## Zn₄PSeSCl (space group Pc, no. 7)
derived from HSE06, and from the study of doping limits (r2SCAN, against HSE06's band edges) results
separation of the n-type and p-type Fermi-level pinning energies: 0.52 eV

## Ca₂MnVO₆ (space group P2₁/c, no. 14)
r²SCAN results
enthalpy of formation: -2.83 eV/atom

## ordered Zr₀.₅Ti₀.₅Se₂ (space group P2/m, no. 10)
rev-vdW-DF2 results
ρ_calc: 5.41 g/cm3
signed distance to the hull of all other phases (positive above): 19 meV/atom
electronic density of states at the Fermi level N(E_F): 0.19 per eV per atom

## LuY₂Ni (space group Pnma, no. 62), (010) slab
r²SCAN results
molecular CH₄ adsorption energy (DFT, r2SCAN): -0.15 eV

## KTaN₂ (space group Pbca, no. 61)
r²SCAN results
ρ_calc: 5.69 g/cm3
signed distance to the hull of all other phases (positive above): -244 meV/atom
atomization energy per atom: 5.71 eV/atom

## PbHg₁₀TcTe₄S₈ (space group P1, no. 1)
r2SCAN+rVV10 results
shear modulus of elasticity: 10 GPa
Young's modulus: 27 GPa

## Hg₂Be₂AuAlTe₆ (space group C2, no. 5)
HSE06 with spin-orbit coupling results
offset of the lowest direct bandgap above the fundamental bandgap (HSE06 hybrid functional with spin–orbit interaction): 0.00 eV
decrease in the HSE06 bandgap on including SOC: 0.23 eV

## VSi₂O₆ (space group P1̄, no. 2)
r2SCAN+U results
enthalpy of formation: -2.88 eV/atom